When a full inhibitor layer of 1,3-diisopropylimidazol-2-ylidene (bound by IiPr → IiPr*) on amorphous Al2O3 with 7.2 OH per 100 Å² of surface (0.9 molecules per nm² in a 1.11 nm² surface cell) is calculated with r2SCAN+rVV10 (remark: one more molecule would fit; one patch of a glass that a learned potential made; the slab has a lower form), the vacuum-aligned highest occupied level of the slab is -5.49 eV and the lowest unoccupied eigenvalue of the slab, aligned to the vacuum level is -0.88 eV.